m-hafnium(IV) oxide, hydrogen–aluminum defect pair (H$_\text{i}$–Al$_\text{Hf}$), charge -1, spin 1/2, about C1 symmetry, nucleus: Hf with 7 O at 2.06 to 2.28 Å, 3.27 Å from the atom with the most spin by r²SCAN on HSE06 geometries (remark: this charge is never the stable one) → spin density integrated over the atom's Voronoi cell 0.095 electrons
Si (elemental silicon), zinc–aluminum defect pair (Zn$_\text{Si}$–Al$_\text{Si}$), charge 0, spin 1/2, about Cs symmetry, nucleus: Si with 1 Zn at 2.32 Å and 3 Si at 2.33 to 2.36 Å, 4.06 Å from the atom with the most spin by PBEsol on HSE06 geometries (remark: the cell is far too small for this state) → spin density integrated over the atom's Voronoi cell 0.007 electrons
4H-SiC in P63mc, B on C's site next to B on C's site, 4H polytype, charge -1, spin 1/2, on the quasi-cubic site of C and the quasi-cubic site of C, about Cs symmetry, nucleus: Si with 3 C at 1.89 to 1.90 Å and 1 B at 1.92 Å, 1.92 Å from the atom with the most spin, mean of 2 alike by HSE → spin density integrated over the atom's Voronoi cell 0.002 electrons, s contribution to the site's PAW-sphere spin magnetisation -0.002 electrons, net p-electron spin within the atom's projector augmented-wave sphere -0.003 electrons, atomic d spin population ρ$_{d}$ (PAW sphere) 0.003 electrons
α-quartz silicon(IV) oxide, fluorine–arsenic defect pair (F$_\text{O}$–As$_\text{Si}$), charge +1, spin 1/2, about C1 symmetry, nucleus: Si with 4 O at 1.59 to 1.67 Å, 3.02 Å from the atom with the most spin by HSE (remark: this charge is never the stable one) → spin density integrated over the atom's Voronoi cell 0.001 electrons, s contribution to the site's PAW-sphere spin magnetisation -0.001 electrons, net p-electron spin within the atom's projector augmented-wave sphere -0.001 electrons, atomic d spin population ρ$_{d}$ (PAW sphere) 0.001 electrons
beta-trisilicon tetranitride, manganese atom occupying a silicon lattice site, charge -1, spin 2, about Cs symmetry, nucleus: Si with 4 N at 1.70 to 1.74 Å, 2.99 Å from the atom with the most spin by DD-PBE0 on HSE06 geometries → spin density integrated over the atom's Voronoi cell 0.006 electrons